Relaxed structures from a DFT study of Al on In's site near the interface of amorphous Al2O3 on amorphous In3GaZn2O8

They can include metastable forms and reference structures, such as a clean host or a free molecule. Learned potentials proposed many of the starting structures, and made any amorphous part.

A periodic cell (Al105Ga20In59O316Zn40), relaxed in HSE06:
540
Lattice="11 11 0 -11 11 0 0 0 26.1985" pbc="T T T"
O -3.463 9.472 0.244
O 7.541 9.463 0.246
O 0.328 10.063 0.205
O 0.333 21.058 0.207
In -2.754 3.522 0.391
In -2.75 14.523 0.398
O -5.464 7.188 0.613
O 5.533 7.181 0.614
In 2.583 3.752 0.664
In 2.587 14.757 0.657
Zn -4.072 11.227 0.816
Zn 6.925 11.221 0.801
Zn -7.4 11.344 0.779
Zn 3.588 11.339 0.763
O -1.761 5.168 1.032
Ga -5.256 5.305 1.045
O -1.753 16.168 1.032
In 3.463 7.465 1.091
O 1.308 7.71 1.134
In -1.622 9.093 1.084
O -5.004 14.194 1.143
O 5.988 14.191 1.132
Ga -5.256 16.299 1.054
In 3.471 18.473 1.107
O 1.317 18.708 1.14
In -1.615 20.088 1.084
O 3.872 5.222 1.419
In 0.097 6.009 1.417
O 3.873 16.227 1.417
In 0.108 17.005 1.419
Zn 0.058 2.41 1.616
Zn 0.063 13.418 1.613
O -1.815 2.259 1.708
O 3.265 9.675 1.743
O -1.809 13.264 1.718
O -7.729 9.678 1.759
O -7.699 13.037 1.928
O 3.296 13.033 1.913
Zn -9.667 9.715 1.956
Zn 1.328 9.71 1.953
O 1.05 3.969 2.278
O 1.053 14.982 2.272
O -1.55 7.492 2.405
O -5.14 11.139 2.444
O 5.861 11.122 2.429
O -1.526 18.487 2.407
O -2.149 10.505 2.581
O 8.865 10.496 2.584
O -10.13 11.795 2.583
O 0.865 11.798 2.577
Zn -2.538 5.726 2.729
Zn -2.524 16.728 2.732
O -4.478 5.67 2.757
In -5.638 13.138 2.784
In 5.362 13.121 2.768
O -4.464 16.672 2.76
O 3.902 7.268 3.144
O -7.076 7.269 3.162
Zn 4.124 5.185 3.429
Zn 4.139 16.169 3.423
Zn -2.125 2.707 3.541
Ga -0.677 11.094 3.499
Ga 10.331 11.085 3.512
Ga -8.651 12.545 3.491
Ga 2.352 12.539 3.479
O 0.557 6.496 3.604
O 0.238 9.441 3.632
In 4.259 9.439 3.577
In -6.744 9.453 3.599
Zn -2.119 13.713 3.55
O 0.585 17.501 3.617
O 0.258 20.44 3.643
O -1.566 4.493 4.029
O -3.836 12.973 3.966
O 7.163 12.955 3.951
O -1.553 15.497 4.038
Ga -0.809 7.73 4.115
Ga -0.785 18.731 4.116
O -4.869 8.945 4.215
O 6.133 8.929 4.202
In -3.747 10.714 4.175
In 7.258 10.698 4.161
O -6.255 14.523 4.182
O 4.737 14.495 4.173
In 0.643 4.431 4.317
Zn 2.3 7.101 4.281
O 3.527 11.343 4.286
O -7.472 11.358 4.31
In 0.657 15.438 4.317
Zn 2.33 18.096 4.312
O -0.96 1.481 4.618
In -4.58 6.913 4.591
In 6.437 6.901 4.597
O -0.973 12.47 4.626
O 2.658 5.272 4.836
O 2.682 16.26 4.84
O 1.774 2.585 4.901
O 1.769 13.577 4.888
O -2.471 7.143 5.002
O -2.452 18.143 5.002
O -8.06 8.701 5.245
O 2.916 8.7 5.215
Zn 1.161 9.492 5.388
Zn 1.184 20.492 5.401
O -2.2 10.18 5.618
O 8.822 10.181 5.598
In -4.689 13.916 5.625
In 6.305 13.883 5.615
O -4.156 5 5.683
O -4.135 16.018 5.721
O -0.176 8.098 5.893
O -0.161 19.102 5.898
O -4.654 11.526 6.017
Zn 4.325 11.502 6.046
O 6.341 11.493 5.993
In -2.049 4.983 6.061
Zn -6.672 11.553 6.068
In -2.029 15.987 6.074
In 3.1 3.917 6.248
O 5.126 6.911 6.237
In 3.105 14.882 6.24
O 0.103 4.866 6.29
O -5.834 6.955 6.284
O 0.123 15.871 6.294
Zn 1.163 1.607 6.548
In -1.862 12.058 6.503
In 9.164 12.056 6.492
Zn 1.154 12.589 6.528
O -6.48 13.446 6.634
O 4.511 13.391 6.611
O -2.895 2.949 6.752
In -2.135 8.41 6.845
O -2.895 13.967 6.777
In -2.118 19.412 6.832
O -9.861 10.669 6.882
O 1.15 10.656 6.877
Zn 0.362 6.581 7.08
In 3.855 8.231 7.093
In -7.106 8.278 7.137
Zn 0.377 17.587 7.08
Zn -5.154 5.472 7.316
Zn -5.162 16.498 7.353
O -0.405 2.053 7.512
O -0.41 13.063 7.48
O -1.672 6.417 7.642
O -6.687 10.314 7.611
O 4.321 10.258 7.587
O -1.646 17.426 7.654
O 2.121 2.846 7.771
O 2.121 13.811 7.766
O 1.771 7.755 7.886
O 7.163 8.728 7.945
O 1.776 18.782 7.879
O -3.832 8.759 7.988
In 6.443 10.746 7.993
In -4.561 10.779 8.022
O 4.138 4.763 8.136
O 4.157 15.706 8.082
Ga 0.918 9.458 8.223
Ga 0.916 20.483 8.238
O -2.644 11.579 8.425
O 8.36 11.55 8.397
In 4.005 13.512 8.702
In -6.99 13.598 8.729
O -0.831 9.134 8.784
O -0.835 20.151 8.802
O -4.196 4.811 8.922
O 5.955 12.697 8.931
In -3.241 13.81 8.872
In 7.77 13.773 8.852
O -5.052 12.75 8.955
O -4.211 15.894 8.979
In 0.367 3.047 9.122
In 0.352 14.015 9.107
O 4.369 7.96 9.157
O -6.637 8.053 9.233
Zn -2.392 5.596 9.251
Zn -2.374 16.61 9.261
O -1.578 3.848 9.71
O -1.577 14.855 9.723
In 6.502 8.106 9.823
O 1.82 9.645 9.831
O -9.178 9.673 9.842
In 3.964 10.047 9.822
Zn 2.234 18.537 9.829
Zn 2.267 7.564 9.889
In -4.463 8.161 9.884
In -7.043 10.126 9.86
O 3.311 12.003 9.948
O -7.711 12.093 9.983
In 4.78 16.211 10.045
In 4.704 5.319 10.12
O 6.064 10.129 10.182
O -4.932 10.192 10.184
In -1.746 11.114 10.219
In 9.274 11.106 10.187
O -0.12 1.338 10.343
Ga -0.879 8.063 10.335
O -0.112 12.305 10.32
O 1.81 3.855 10.387
O -2.524 7.201 10.411
O 1.769 14.799 10.393
O -2.575 18.213 10.418
Ga -0.914 19.069 10.354
O 0.504 6.932 10.637
Zn 1.551 11.463 10.628
O 0.471 17.936 10.64
Zn -9.464 11.473 10.662
O -6.415 14.333 10.738
O 4.572 14.256 10.711
Zn 5.932 12.628 10.925
Zn -5.067 12.7 10.948
O -3.042 12.708 10.911
O 7.957 12.684 10.884
O 3.166 17.337 11.043
O -5.029 6.511 11.129
O 3.235 6.525 11.248
O 5.815 6.652 11.262
O -1.178 9.522 11.522
O -1.191 20.537 11.524
Ga -8.053 13.859 11.572
Ga 2.938 13.866 11.577
In -1.787 2.976 11.871
In 1.406 5.401 11.881
O 3.723 9.306 11.927
In -1.807 14.004 11.898
In 1.365 16.363 11.856
O -7.294 9.55 12.017
Zn -3.165 6.407 12.153
Zn -3.279 17.459 12.168
In -6.547 7.493 12.279
Al 4.462 7.587 12.304
O -8.909 12.386 12.301
O 2.106 12.372 12.277
O -0.155 3.999 12.415
O -0.165 14.992 12.454
O -3.069 4.543 12.609
O -3.054 15.6 12.627
O -4.797 8.555 12.706
O -5.665 12.243 12.7
O 5.338 12.161 12.685
Zn 5.51 10.287 12.794
Zn -5.498 10.35 12.796
O 2.877 15.183 12.848
O 2.867 4.174 12.852
O 5.977 8.454 12.863
O -0.974 1.424 13.309
Ga -1.093 8.97 13.302
O -0.964 12.407 13.308
Ga -1.11 19.997 13.311
O -2.327 7.592 13.508
O -2.385 18.657 13.472
Ga 0.845 1.465 13.608
In 2.474 9.329 13.586
Ga 0.861 12.425 13.594
O 0.609 8.354 13.736
In -8.557 9.445 13.659
O 0.593 19.392 13.737
O 3.606 7.424 13.879
O 0.828 5.685 13.996
O 0.852 16.682 14.01
O 3.392 18.53 14.003
Al -0.063 4.21 14.144
Zn 3.938 4.695 14.237
Ga 5.904 12.99 14.204
Ga -5.112 13.074 14.212
O 5.663 14.837 14.233
O -5.305 14.919 14.242
Al -0.034 15.204 14.182
Al -3.502 4.193 14.282
Al -3.471 15.23 14.298
O -3.292 13.428 14.443
Zn 3.849 15.461 14.383
O 1.412 10.908 14.485
O 7.702 13.397 14.454
In -3.902 8.513 14.588
In 7.068 8.494 14.617
O -9.646 10.97 14.559
O -4.66 10.458 14.677
O 6.393 10.475 14.681
O 0.951 13.861 14.745
O 0.93 2.898 14.752
O -1.57 9.941 14.82
O 9.436 9.958 14.839
O -1.576 4.482 15.023
Al 0.694 7.075 14.967
Al 0.727 18.099 14.95
O -1.546 15.473 15.077
In -1.858 12.092 15.203
In 9.151 12.09 15.218
O -3.746 5.679 15.355
O -3.706 16.694 15.392
O 3.068 9.306 15.633
O -7.958 9.375 15.726
Al 3.675 7.584 15.771
O 4.069 5.74 15.91
Al -2.054 5.945 15.944
O -0.829 7.246 15.879
Al -7.379 7.629 15.851
O -5.392 7.679 15.946
O -5.751 12.588 15.928
O 5.257 12.556 15.936
O 4.041 16.767 15.907
O -0.819 18.262 15.853
O 5.619 7.655 15.977
Al -2.023 16.958 15.987
O 1.949 6.853 16.141
Al 1.852 10.488 16.201
O 1.907 17.874 16.21
O 2.98 3.514 16.345
Al -1.251 8.966 16.301
Al -9.191 10.529 16.265
Al -4.86 11.073 16.291
Al 6.172 11.059 16.307
O 3.015 14.521 16.287
Al -1.25 19.974 16.308
Al 5.778 5.838 16.427
Al -5.245 5.857 16.404
Al 1.23 2.656 16.514
Al 1.235 13.628 16.516
O -2.944 8.5 16.612
O 8.066 8.482 16.629
O -0.619 2.071 16.692
Al 2.384 5.179 16.694
O -0.611 13.057 16.689
Al 2.371 16.189 16.694
O -3.177 11.421 16.777
O 7.845 11.408 16.806
O 2.06 12.108 16.835
O 0.305 9.699 16.891
O -8.969 12.139 16.894
O 0.28 20.719 16.939
Al -6.476 13.875 16.961
Al 4.548 13.861 16.95
O 0.647 15.319 17.019
O 0.627 4.325 17.054
O -5.263 15.174 17.248
O 5.729 15.183 17.228
Al -1.222 3.585 17.404
O 5.501 9.838 17.39
O -5.515 9.857 17.393
Al -1.214 14.586 17.378
O -2.123 5.162 17.53
Al -4.477 8.285 17.486
Al 6.536 8.268 17.506
O -2.098 16.169 17.569
O -2.947 13.896 17.831
O 8.035 13.894 17.843
O 3.851 7.739 17.862
O -7.163 7.758 17.861
O -4.388 6.419 17.962
O -4.371 17.403 17.984
Al -3.742 4.463 18.116
Al -3.731 15.457 18.132
O 2.603 10.24 18.166
O -8.42 10.267 18.226
Al -6.927 9.412 18.339
Al 4.093 9.386 18.337
Al -3.084 12.239 18.336
O 2.526 5.323 18.447
Al 7.916 12.239 18.355
O 4.203 13.025 18.442
O 2.533 16.312 18.445
O -6.797 13.025 18.454
Al 0.838 9.622 18.631
Al -8.466 12.145 18.715
Al 2.544 12.115 18.676
O 1.434 13.572 18.744
Al 0.825 20.635 18.676
O 1.42 2.588 18.82
Al 2.69 17.972 18.946
Al 2.704 6.974 18.952
Al 1.085 4.389 19.073
O 1.319 8.011 19.148
Al 1.093 15.377 19.071
O -0.81 3.51 19.195
O -4.203 8.56 19.241
O -0.852 9.111 19.241
O -4.529 11.631 19.165
O 6.463 11.62 19.166
O -0.779 14.505 19.174
O 1.314 19.015 19.164
O 6.803 8.55 19.258
O -1.665 11.89 19.342
O -0.857 20.111 19.28
O 0.02 5.773 19.448
O 9.323 11.906 19.377
Al -0.119 1.871 19.549
O 0.804 11.211 19.518
Al -0.105 12.853 19.498
O 0.037 16.771 19.451
O -10.228 11.22 19.57
Al -3.808 6.83 19.689
Al -3.798 17.822 19.706
O -3.52 4.774 19.87
Al -0.349 7.46 19.898
O -3.51 15.759 19.884
Al -1.571 16.057 19.94
Al -0.348 18.457 19.909
Al -1.584 5.066 19.954
O -2.094 6.837 20.025
Al -5.934 12.57 19.968
Al 5.064 12.565 19.96
O -2.085 17.826 20.03
O -6.491 9.391 20.134
O 4.515 9.384 20.134
Al -1.534 10.363 20.24
Al -4.642 10.021 20.28
Al 6.362 10.018 20.287
Al 9.472 10.375 20.267
O -7.665 11.913 20.406
O 3.338 11.892 20.379
O 3.412 17.8 20.544
O 3.416 6.801 20.553
O 1.816 4.34 20.907
O -5.089 6.424 20.874
O 5.917 6.417 20.884
O 1.828 15.318 20.887
O -5.11 13.865 20.974
O 5.89 13.866 20.964
O -3.042 10.232 21.05
O 7.957 10.233 21.062
O 0.451 12.91 21.235
O 0.429 1.919 21.287
Al -6.198 7.799 21.29
Al 4.808 7.795 21.295
Al -4.883 15.663 21.333
Al 6.114 15.669 21.323
Al 0.95 11.199 21.428
O -5.447 11.399 21.379
O 5.55 11.4 21.381
O 2.069 9.838 21.541
Al -7.224 10.516 21.475
Al 3.781 10.508 21.468
Al -10.062 11.206 21.468
O -1.189 4.661 21.633
Al 2.92 5.521 21.65
O 0.134 7.454 21.612
O -8.936 9.845 21.557
O -1.182 15.654 21.624
Al 2.92 16.513 21.634
O 0.129 18.451 21.624
O -0.595 10.419 21.708
O 10.394 10.424 21.745
O -4.86 8.828 21.954
O 6.141 8.826 21.961
Al 1.352 3.123 22.091
Al 1.35 14.109 22.076
O 4.335 4.598 22.224
O 4.336 15.597 22.214
Al -4.513 12.709 22.305
Al 6.485 12.714 22.298
Al 1.677 8.172 22.386
Al 1.676 19.168 22.389
Al 0.082 5.779 22.517
Al 0.081 16.773 22.513
O -7.403 8.274 22.584
O 3.6 8.28 22.583
Al -3.471 9.607 22.64
Al 7.532 9.602 22.648
O -2.855 13.316 22.694
O 8.143 13.314 22.695
O -3.846 4.872 22.836
O 1.856 6.325 22.805
O -3.843 15.871 22.841
O 1.855 17.31 22.792
Al -2.202 4.122 22.983
O -8.268 13.433 23.022
O 2.736 13.428 23.005
Al -2.197 15.124 22.98
O 0.608 4.067 23.335
O -7.041 10.936 23.287
O 3.957 10.931 23.279
O 0.607 15.05 23.323
O -2.05 8.927 23.45
Al -0.571 10.02 23.407
O -10.006 11.422 23.442
O 0.988 11.428 23.412
Al -0.579 21.004 23.435
Al -6.882 14.412 23.524
Al 4.117 14.412 23.515
O -2.055 19.913 23.465
O -3.998 11.104 23.554
O 7.005 11.101 23.56
O -5.44 13.396 23.693
O 5.558 13.396 23.686
O -1.22 5.916 23.753
O -1.22 16.901 23.752
O 0.711 8.82 23.854
Al -8.374 11.869 23.882
Al 2.619 11.864 23.862
O 0.713 19.808 23.861
O -6.03 6.447 24.098
O 4.971 6.449 24.099
Al -4.481 5.779 24.24
Al -6.895 7.913 24.214
Al 4.103 7.914 24.213
Al -4.484 16.772 24.244
Al -5.612 10.816 24.337
Al 5.385 10.811 24.331
Al -2.475 12.524 24.257
Al 8.517 12.511 24.254
Al -1.792 7.409 24.4
Al -1.791 18.392 24.41
O -1.191 11.332 24.548
O -1.677 3.373 24.603
O 9.805 11.325 24.562
O -1.676 14.37 24.602
O -3.486 7.143 24.824
O -5.654 9.113 24.805
O 5.347 9.11 24.808
O -3.485 18.129 24.836
Al 0.06 3.827 24.968
Al 0.063 14.823 24.96
O 2.777 8.053 25.346
Al 0.506 11.591 25.349
O -7.008 14.388 25.308
O 3.99 14.389 25.299
Al 0.511 0.591 25.355
O 2.784 19.052 25.354
O 2.324 11.602 25.536
O -4.414 4.647 25.597
Al 0.974 8.413 25.618
O -8.669 11.609 25.556
O -3.556 12.795 25.649
O 7.437 12.793 25.644
Al -5.332 13.58 25.597
Al 5.661 13.572 25.59
O -4.419 15.636 25.597
Al 0.982 19.406 25.625
O -0.786 7.79 25.788
Al -4.495 8.225 25.812
Al 6.505 8.218 25.815
O -5.828 11.761 25.831
O 5.165 11.757 25.822
O -0.779 18.779 25.792
O 0.427 2.307 25.854
O 0.427 13.306 25.852
O 1.006 4.917 25.983
O 1.009 15.916 25.972
